Computed values

Task: estimate the HSE06 result for a complex of a substitutional Ta impurity at the Hf site and a substitutional Sr impurity at the Hf site (Ta_Hf–Sr_Hf) in ferroelectric orthorhombic hafnia.
Answer: magnetic moment (q = -1) 0 μ_B and magnetic moment (q = -2) 1 μ_B

Q: What does HSE06 give for a complex of a missing Zr atom and a substitutional Ti impurity at the Zr site (v_Zr–Ti_Zr) in m-zirconium dioxide (remark: the host may rearrange around Ti_Zr–v_Zr(0); Ti_Zr–v_Zr can rearrange into a lower defect)?
A: The magnetic moment (q = 0) is 0 μ_B.